First-principles data

compound	space group	theory	result
HfNiAl$_{4}$	Cmcm	r²SCAN	permittivity at 633 nm (ε1) 4.6; permittivity at 633 nm (ε2) 31
Ca2Fe5B4	Fmmm	r²SCAN	mean interband ε2 from 800 to 2500 nm 23
Zr$_{4}$Ta$_{2}$In$_{3}$N$_{3}$	C2/c	r²SCAN	plasma frequency 3.18 eV; rms Fermi velocity 4.06 ×10⁵ m/s; resistivity times mean free path 21.5 ×10⁻¹⁶ Ω m²; lowest plasma frequency 2.09 eV; highest plasma frequency 3.67 eV; resistivity times mean free path along best axis 16.7 ×10⁻¹⁶ Ω m²
Y$_{3}$GaSi$_{3}$	Imm2	r²SCAN	mean interband ε2 from 800 to 2500 nm 25